Computed values

Q: What does DFT-r2SCAN give for a monoclinic Li2UBr6(110) slab [C2/m, No. 12] (film 11.3 angstroms in thickness)?
A: The electron affinity is 5.38 eV.

Q: What does DFT-HSE06 give for a trirutile NiTa2O6(001) slab (film 4.5 angstroms in thickness)?
A: The electron affinity is 6.37 eV.

Task: estimate the HISS result for the (100) surface of SrRuPF [P4/nmm] (4.0 Å film).
Answer: electron affinity 3.66 eV

Q: What does r2SCAN+D3(BJ) give for an orthorhombic ordered FrBr0.8I0.2(100) slab [Immm, No. 71] (film 7.9 angstroms in thickness)?
A: The electron affinity is 1.50 eV.

Q: What does TASK give for a monoclinic ordered In0.5Al0.5Se(001) slab [C2/c, No. 15] (film 12.3 angstroms in thickness)?
A: The electron affinity is 3.14 eV.

Task: estimate the DFT (LDA) result for an atomically thin sheet of monoclinic W3Mo2S7Se3 [Cm, No. 8] (layer count 2) (remark: doubtful).
Answer: electron affinity 3.99 eV

Q: What does DFT-PBEsol give for a monoclinic Zn2WO4(001) slab [C2/c, No. 15] (film 8.7 angstroms in thickness) (remark: doubtful: the cells may differ in a second way, such as a distortion that only some of them made, so their differences needn't come from the stated change)?
A: The electron affinity is 3.76 eV.

Q: What does DFT-r2SCAN give for a monoclinic BaAgSbSe3(001) slab [P21/m, No. 11] (film 9.0 angstroms in thickness)?
A: The electron affinity is 3.90 eV.

Task: estimate the DFT-HSE06 result for a sheet of Pt3Se4Te2 (remark: doubtful).
Answer: electron affinity 3.60 eV

Task: estimate the r2SCAN+D3(BJ) result for an atomically thin sheet of trigonal HgB2C8N8 [P-3m1, No. 164] (layer count 2).
Answer: electron affinity 5.04 eV

Task: estimate the rev-vdW-DF2 result for an orthorhombic Pb2O3(001) slab [Pnma, No. 62] (film 11.7 angstroms in thickness) (remark: doubtful: the cells may differ in a second way, such as a distortion that only some of them made, so their differences needn't come from the stated change).
Answer: electron affinity 4.11 eV

Q: What does DFT-PBEsol give for the (010) surface of Mg2ZnTe3 [Cc] (6.7 Å film)?
A: The electron affinity is 3.76 eV.

Task: estimate the HSEsol result for an atomically thin sheet of orthorhombic ScPoBr [Pmmn, No. 59] (1 monolayer).
Answer: electron affinity 4.17 eV

Task: estimate the OFR2 result for a monoclinic Sc4OsCl4(110) slab [C2/c, No. 15] (film 15.9 angstroms in thickness).
Answer: electron affinity 2.62 eV

Q: What does HISS give for a monoclinic Pb4O2SBr2(010) slab [C2/m, No. 12] (film 6.1 angstroms in thickness)?
A: The electron affinity is 3.28 eV.

Task: estimate the DFT (LDA) result for the (110) surface of In2GeS [I-42d] (8.5 Å film).
Answer: electron affinity 4.21 eV

Q: What does revTPSS give for a tetragonal CaB2C2(100) slab [I4/mcm, No. 140] (film 8.0 angstroms in thickness)?
A: The electron affinity is 3.33 eV.

Task: estimate the DFT-PBEsol result for the (11-20) surface of CdHg3S2Te2 [R3m] (4.4 Å film).
Answer: electron affinity 3.95 eV

Task: estimate the r2SCAN+D3(BJ) result for an atomically thin sheet of monoclinic Hf2ZrTi2S10 [C2/m, No. 12] (layer count 2).
Answer: electron affinity 5.66 eV

Task: estimate the DFT-PBEsol result for the (010) surface of Tl2ZrSe3 [P21/m] (8.0 Å film).
Answer: electron affinity 3.73 eV

Q: What does DFT (LDA) give for a triclinic K3BiO4(100) slab [P-1, No. 2] (film 12.1 angstroms in thickness)?
A: The electron affinity is 3.26 eV.

Q: What does HISS give for a cubic CaF2(311) slab [Fm-3m, No. 225] (film 11.5 angstroms in thickness)?
A: The electron affinity is 1.12 eV.

Q: What does HISS give for a sheet of SnO [Pca21] (2 layers)?
A: The electron affinity is 2.72 eV.
Measurements on SnO (P4/nmm) find an electron affinity of 3.8 eV (printed film about 4 nm thick, UPS).

Task: estimate the DFT-r2SCAN result for an atomically thin sheet of hexagonal SnZnSe2 [P63mc, No. 186] (layer count 2) (remark: doubtful).
Answer: electron affinity 5.70 eV